Calculated properties

Formula  Symmetry  Functional  Remark  Result
SrMg2H6  P4/mmm  r2SCAN+rVV10  -  net magnetization 0.00 μB per atom
Sr2NiNbO6  I4/m  r2SCAN  the magnetic order is undecided  max. atomic moment 0.92 μB; magnetization 0.00 T; unsigned degree of spin polarisation at EF 0.00 %; ferromagnetic stabilization energy relative to the lowest competing magnetic order -1 meV per magnetic atom